breakdown of RuO(CH2CHCH2) already adsorbed on ruthenium (0001) into RuO* and CH2CHCH2* was studied in r2SCAN+rVV10//rev-vdW-DF2 (remark: the same calculation in rev-vdW-DF2 missed its lab check), where its forward activation barrier from the adsorbed reactant equals 0.79 eV.
Within r2SCAN+rVV10//rev-vdW-DF2, the elementary step CH2NH* → CHNH* + H* at the Al/Ir-terminated (110) surface of IrAl (remark: the same calculation in rev-vdW-DF2 missed its lab check) is found to have a forward activation barrier from the adsorbed reactant of 0.44 eV and a saddle-point energy with respect to the gaseous reactant of -1.43 eV.
the reaction Ta(N(CH3)2)5(NH2)* → Ta(N(CH3)2)5* + NH2* on N-terminated ε-TaN(10-11) was studied in optB88-vdW//rev-vdW-DF2 (remark: the same calculation in rev-vdW-DF2 missed its lab check), where its forward activation barrier from the adsorbed reactant equals 0.75 eV.
Within rev-vdW-DF2, CHCCH* → CHC* + CH* on N/Ti-terminated TiN(100) (remark: this method missed its lab check) is found to have a forward activation barrier from the adsorbed reactant of 2.04 eV.
*CH3CHC → *CH2CHC + *H over Mo(110) was studied in r2SCAN+rVV10//rev-vdW-DF2 (remark: the same calculation in rev-vdW-DF2 missed its lab check), where its forward activation barrier from the adsorbed reactant equals 0.32 eV.
SiH2F2* → SiH2F* + F* on Ru/Si-terminated RuSi(110) with the CsCl structure was studied in rev-vdW-DF2 (remark: this method missed its lab check; it probably has a faster way to split), where its forward activation barrier from the adsorbed reactant equals 1.21 eV and its saddle-point energy with respect to the gaseous reactant equals -0.40 eV.
Within r2SCAN+rVV10//rev-vdW-DF2, the reaction Ir(cod)* → Ir* + cod* on Ir(111) (cod: 1,5-cyclooctadiene) (remark: the same calculation in rev-vdW-DF2 missed its lab check; only an estimate, as no saddle converged) is found to have a forward activation barrier from the adsorbed reactant of 2.79 eV.
Within optB88-vdW//rev-vdW-DF2, the reaction Ti(Cp)* → Ti* + (Cp)* on Si-terminated C54-TiSi2(111) (remark: the same calculation in rev-vdW-DF2 missed its lab check) is found to have a forward activation barrier from the adsorbed reactant of 2.29 eV.
the reaction AlCl* → Al* + Cl* on Al-terminated θ-CuAl2(001) was studied in RPBE//rev-vdW-DF2, where its forward activation barrier from the adsorbed reactant equals 0.10 eV and its saddle-point energy with respect to the gaseous reactant equals -1.23 eV.
Within r2SCAN+rVV10//rev-vdW-DF2, *WOCl → *WCl + *O over W(110) (remark: the same calculation in rev-vdW-DF2 missed its lab check) is found to have a forward activation barrier from the adsorbed reactant of 0.92 eV.
Within rev-vdW-DF2, the reaction Al(CH3CH(CH2)CH3)F* → AlF* + CH3CH(CH2)CH3* on Al-terminated Al3Ta(110) (remark: this method missed its lab check; the saddle has no imaginary mode on a rigid slab) is found to have a forward activation barrier from the adsorbed reactant of 0.85 eV.
*Rh(CH2CHCH2)2 → *Rh(CH2CHCH2)(CH2CHCH) + *H over Rh(111) was studied in r2SCAN+rVV10//rev-vdW-DF2 (remark: the same calculation in rev-vdW-DF2 missed its lab check; the slab's lower magnetic state isn't used), where its forward activation barrier from the adsorbed reactant equals 0.27 eV.
Within rev-vdW-DF2, Mo((CH3)3CN)(NH)* dissociation to Mo(NH)* + (CH3)3CN* on β-Mo2N(001) (Mo/N-terminated) (remark: this method missed its lab check; the program warned about an electronic state; only an estimate, as no saddle converged) is found to have a forward activation barrier from the adsorbed reactant of 1.40 eV.
the reaction Mo(CH3C(CH2)(CH3)N)((CH3)3CN)(N(CH3)2)2* → Mo((CH3)3CN)(N(CH3)2)2* + CH3C(CH2)(CH3)N* on Si-terminated tetragonal MoSi2(112) was studied in r2SCAN+rVV10//rev-vdW-DF2 (remark: the same calculation in rev-vdW-DF2 missed its lab check; the barrier may be far too high, as the path may not begin at the reactant's lowest pose), where its forward activation barrier from the adsorbed reactant equals 1.51 eV.
the elementary step NH3* → NH2* + H* on the Si-terminated (011) surface of IrSi (axes b < a < c) was studied in r2SCAN+rVV10//rev-vdW-DF2 (remark: the same calculation in rev-vdW-DF2 missed its lab check), where its forward activation barrier from the adsorbed reactant equals 0.77 eV and its saddle-point energy with respect to the gaseous reactant equals -0.73 eV.
the elementary step AlClF* → AlCl* + F* at the Al/Rh-terminated (110) surface of RhAl was studied in rev-vdW-DF2 (remark: this method missed its lab check), where its forward activation barrier from the adsorbed reactant equals 0.84 eV.
the elementary step CH3NH2* → CH2NH2* + H* at the Al/Ni-terminated (110) surface of NiAl was studied in RPBE//rev-vdW-DF2, where its forward activation barrier from the adsorbed reactant equals 1.64 eV and its saddle-point energy with respect to the gaseous reactant equals 1.11 eV.
SiIN(C(CH3)(NCH(CH3)2))(CH(CH3)2)* → SiN(C(CH3)(NCH(CH3)2))(CH(CH3)2)* + I* on Si-terminated NiSi2(111) was studied in optB88-vdW//rev-vdW-DF2 (remark: the same calculation in rev-vdW-DF2 missed its lab check), where its forward activation barrier from the adsorbed reactant equals 0.32 eV.
Within RPBE//rev-vdW-DF2, the decomposition HCO* → CO* + H* over MnP-structured RhSi (011), Si termination, axes b < a < c is found to have a forward activation barrier from the adsorbed reactant of 0.69 eV.
SiCl3CH3* → CH3* + SiCl3* on Ni/Si-terminated NiSi(111) was studied in RPBE//rev-vdW-DF2 (remark: only an estimate, as no saddle converged; the reactant is unbound in this method, so this means little), where its forward activation barrier from the adsorbed reactant equals 1.53 eV.
Within RPBE//rev-vdW-DF2, *H2O2 → *OOH + *H over Cu(111) (remark: a lower path, on which other bonds change too, may exist) is found to have a forward activation barrier from the adsorbed reactant of 1.07 eV and a saddle-point energy with respect to the gaseous reactant of 1.14 eV.